{"formula": "Ca2ZrSnS6 (calcium zirconium tin sulfide)", "sg": "P2_1/c, No. 14", "xc": "PET-OMAD-S (machine-learned potential)", "cell volume per atom [Å3/atom]": 22}
{"formula": "CdMg5SSe5", "sg": "P31m, No. 157", "xc": "r2SCAN", "cell volume per atom [Å3/atom]": 26}
{"formula": "SrCrMn2F8 (strontium chromium manganese fluoride)", "sg": "Cmmm, No. 65", "xc": "r2SCAN", "remark": "not the ground state", "cell volume per atom [Å3/atom]": 15}
{"formula": "Cu4Cd2Si2TeSe7", "sg": "Cm", "xc": "PET-MAD-S 1.6 (machine-learned potential)", "cell volume per atom [Å3/atom]": 24}
{"formula": "Ni2CuAl2 intermetallic", "sg": "R3m, No. 160", "xc": "PET-OMat-S (machine-learned potential)", "cell volume per atom [Å3/atom]": 12}
{"formula": "KBaMo6Te6 (potassium barium molybdenum telluride)", "sg": "P-6, No. 174", "xc": "r2SCAN", "cell volume per atom [Å3/atom]": 27}
{"formula": "V4SiSe8", "sg": "F-43m, No. 216", "xc": "PBEsol", "cell volume per atom [Å3/atom]": 19}
{"formula": "SrYPt2P2", "sg": "P-3m1", "xc": "r2SCAN", "cell volume per atom [Å3/atom]": 20}
{"formula": "LiCaBi intermetallic", "sg": "Pnma, No. 62", "xc": "MACE-MPA-0 (machine-learned potential)", "cell volume per atom [Å3/atom]": 26}
{"formula": "Ba3CaRh8In4 intermetallic", "sg": "R-3m, No. 166", "xc": "r2SCAN", "cell volume per atom [Å3/atom]": 25}
{"formula": "BiPt4Sb3As4", "sg": "R3, No. 146", "xc": "r2SCAN", "cell volume per atom [Å3/atom]": 21}
{"formula": "La3Cu2Zn7 intermetallic", "sg": "C2/m, No. 12", "xc": "MACE-MPA-0 (machine-learned potential)", "cell volume per atom [Å3/atom]": 19}
{"formula": "VMo3 intermetallic", "sg": "Immm, No. 71", "xc": "PET-MAD-S 1.6 (machine-learned potential)", "cell volume per atom [Å3/atom]": 15}
{"formula": "GeCr2VSe4S2", "sg": "P1, No. 1", "xc": "MACE-MPA-0 (machine-learned potential)", "cell volume per atom [Å3/atom]": 20}
{"formula": "V7Co intermetallic", "sg": "I4/mmm, No. 139", "xc": "MACE-MPA-0 (machine-learned potential)", "cell volume per atom [Å3/atom]": 13}
{"formula": "KHg2AlS4 (potassium mercury aluminum sulfide)", "sg": "I222, No. 23", "xc": "r2SCAN", "cell volume per atom [Å3/atom]": 26}